Computed values

compound & space group & system & functional & Bethe-Salpeter exciton binding energy E$_{b}$ of the first S 1s absorption peak [eV] & linear dichroism at the S 1s absorption edge [Mb] \\
\hline
(SF3)(BF4) & Pnma & element: S & BSE on r²SCAN & 7.6 & 2.03 \\